[r2SCAN+rVV10] organosilicate glass (SiCOH) with two methyl groups to three Si (modelled as Si27C18O45H54), reaction Si-CH3 + CH3OH → Si-OCH3 + CH4 of one molecule with one Si-CH3 bond, at one 1.83 Å bond picked for a low transition state, with the attacked Si bonded to 3 O and 1 C, and the leaving C to 3 H and 1 Si at angles of 111°, 111° and 111° to the bond, with the molecule beside it, before it reacts (remark: the glass is a bond-switching model): Bader charge on Si at the site of attack = 3.16 e, leaving C Bader charge = -0.78 e, net Bader charge on the reacting molecule's O = -1.18 e, Bader charge of the transferred hydrogen = 0.62 e
[r2SCAN+rVV10] a-SiCN:H (39 at.% H, Si36N22C28H54), reaction Si-N + HBr → Si-Br + H-N of one molecule with one Si-N bond, at one 1.79 Å bond picked for a low product, with the attacked Si bonded to 4 N, and the leaving N to 3 Si at angles of 112° and 127° to the bond, at the transition state (remark: the glass is a bond-switching model): Bader charge on Si at the site of attack = 3.05 e, leaving N Bader charge = -2.18 e, net Bader charge on the reacting molecule's Br = -0.46 e, Bader charge of the transferred hydrogen = 0.34 e